DFT results

When interstitial N in HfZrO4 (P21) (an ordered alloy) is calculated with DD-RSH-CAM (remark: a lower state may be missing; this method missed its lab check), the transition level above valence band (-1/-3) is 4.02 eV and the transition level below conduction band (-1/-3) is 2.72 eV.